Calculated properties

## intermetallic Ir$_3$Al$_4$(0001) surface (space group R$\bar{3}$m), 13.5-Å-thick slab
PET-MAD-S 1.6 (machine-learned potential) results
surface energy γ: 1.7 J/m^2

## In$_2$Al$_2$N$_3$P(11$\bar{2}$0) surface (space group P3m1), 5.1-Å-thick slab
HSE06 results
electron affinity χ: 4.0 eV

## intermetallic Mg$_3$Sc$_2$Co$_2$ (space group P2/m)
r2SCAN+rVV10 results
electronic DOS in a window of about ±0.4 eV centered on the Fermi energy: 0.687 states/eV per atom

## intermetallic SrGa$_6$ (space group P4/mmm), Ga-site Si (3-fold site), 1/24 substitution
PBEsol results
electronic DOS in a window of about ±0.4 eV centered on the Fermi energy: 0.290 states/eV per atom

## Ga$_7$P$_3$AsSb$_3$ (space group P1), neutral vacant P site (site 1 of 3), 42-atom supercell, referenced to the pure elements
vdW-DF2 results
remark: doubtful: it includes the strain energy of another functional's geometry
ΔE$_f$: 2.1 eV

## cubic TiAl$_3$, Al-site Si, 1/48 substitution
TM results
remark: doubtful: it includes the strain energy of another functional's geometry
substitution energy: 0.1 eV

## cubic Laves phase TaCr$_2$, Cr-site Nb, 1/16 substitution
HSE06 results
electronic DOS in a window of about ±0.4 eV centered on the Fermi energy: 0.542 states/eV per atom

## Pd5Au2Sb (space group I4/mmm), (100) surface, 4.1 Å film
HSE06 results
computed bandgap: 0.0 eV

## iridium silver bismuth oxide (IrAgBi$_2$O$_8$) (space group P2/m), neutral vacant O site (site 2 of 3), 24-atom supercell, referenced to the pure elements
MACE-MPA-0 (machine-learned potential) results
remark: doubtful
ΔE$_f$: 1.2 eV

## Al$_7$GaN$_4$P$_4$ (space group P1)
r2SCAN0 results
computed bandgap: 1.8 eV

## calcium cobalt arsenide (CaCo$_2$As$_2$) (space group P4/nmm), (100) facet, 6.1-Å-thick slab
MACE-MPA-0 (machine-learned potential) results
surface energy γ: 0.9 J/m^2

## Cr$_2$NiCN (space group Cmc2$_1$)
SevenNet-0 (machine-learned potential) results
remark: doubtful: the cell and its end members may not have kept one structure
formation energy referenced to the Cmcm phases of Cr$_3$CN and Ni$_3$CN: -92.97 meV atom⁻¹

## neodymium phosphide (NdP$_5$) (space group P2$_1$/m), (001) facet, 10.4-Å-thick slab
PBEsol+SOC results
remark: doubtful: the result may owe much to the strain of another method's geometry
work function: 4.4 eV

## BaSr$_3$La$_4$N$_4$Se$_4$ (space group P1)
HSE06 results
remark: doubtful: it includes the strain energy of another functional's geometry
formation energy referenced to the Pca21 phases of BaLaNSe and SrLaNSe: 6.879 meV atom⁻¹

## In7P2As2Sb3 (space group Cm), C substituting for As (site 2 of 2), 1 in 6
r2SCAN results
a: 7.541 Å
b-axis lattice constant: 4.351 Å
lattice parameter c: 25.38 Å
doped-site bond distance d$_{avg}$, averaged over the 4 nearest neighbours: 2.253 Å
relative variation of the volume per atom: -3.002 %

## potassium sodium indium arsenide (K$_2$NaInAs$_2$) (space group C2/c), As-site P, 1/8 substitution
GW (G₀W₀@r2SCAN) results
computed width of the largest electronic gap close to E$_F$: 1.444 eV
computed HOMO-LUMO gap: 1.444 eV